Simulation summary

Crystal & System & Theory & Remark & Net s spin on the atom (in its PAW sphere) [electrons] & Net p spin on the atom (in its PAW sphere) [electrons] & Net d spin on the atom (in its PAW sphere) [electrons] \\
\hline
melt-quenched amorphous InGaZnO$_4$ (quench rate 270 K/ps) & In atom (neighbours O at 2.09, 2.12, 2.21, 2.26 and 2.27 Å; nearest metal Ga at 2.93 Å; 2.42 Å from the defect) at an O vacancy holding one H (charge 0; as H on metal; the missing O was bonded to 1 In, 1 Ga and 2 Zn; nearest metals Ga at 1.8 Å, Zn at 2.1 Å, In at 2.4 Å, Zn at 2.6 Å and Ga at 2.6 Å) & r2SCAN meta-GGA & a learned potential made the glass; this form is never the stable one in HSE06 & 0.053 & 0.064 & 0.015 \\